CH2CHNH2* on NiSi(010) (Ni/Si termination, cell with b < a < c); r²SCAN+rVV10//rev-vdW-DF2 (remark: the same calculation in rev-vdW-DF2 missed its lab check); adsorption energy (negative if bound): -2.82 eV; formation energy (against CH4(g), NH3(g) and H2(g)): 0.31 eV
Si-terminated HfSi(210) (lattice constants b < c < a) with adsorbed Si2H6; RPBE//rev-vdW-DF2 (remark: the same calculation in rev-vdW-DF2 missed its lab check); adsorption energy (negative if bound): -0.68 eV; formation energy (against SiH4(g) and H2(g)): -0.56 eV